* ZrTaRu2 (space group Fm-3m): PBEsol+DMFT largest long-lived d-shell local moment in the paramagnetic state 0.140 μB, maximum instantaneous local moment of a d shell 1.492 μB, mass enhancement m*/m 1.128
* Al4ZrSiO10 (space group Amm2): r²SCAN mean electronic dielectric constant ε_∞ 3.219, static refractive index n(0) averaged over directions 1.794
* monoclinic ordered Zn₀.₇₅Cd₀.₂₅S₀.₂₅Se₀.₂₅Te₀.₅ (space group Cm): revPBE0 bulk modulus B 51 GPa
* monoclinic ordered In₀.₂₅Al₀.₇₅P₀.₅Sb₀.₅ (space group Cm): r²SCAN mass density 4.026 g cm⁻³, nearest-neighbor distance averaged over all atoms 2.469 Å, cell length a 13.77 Å, b lattice parameter 4.195 Å, unit-cell edge length c 7.266 Å, conventional unit cell angle β 99.78 deg
* monoclinic Cs₂KCo₃Se₆ (space group C2/m), +2.4% (100) biaxial strain, out-of-plane dimension fixed: PBEsol (remark: without LO-TO splitting) highest optical phonon frequency at Γ 258 cm⁻¹
* orthorhombic MoPt (space group Pmma), sheared by +2.4% between the [010] and [001] axes: r2SCAN+SOC electronic DOS in a window of about ±0.2 eV centered on the Fermi energy 0.669 states/eV per atom, ⟨v_F⟩ 3.792 10⁵ m/s, strain energy per atom 3.666 meV per atom, shearing stress (τ) 3.213 GPa
* cubic RhPt₃ (space group Pm3̄m): PBEsol lowest q = 0 optical phonon frequency ν_opt (minus sign if imaginary) 132.1 cm⁻¹
* NiCo2Pt (space group P4/mmm): mBEEF enthalpy of formation -0.18 eV atom⁻¹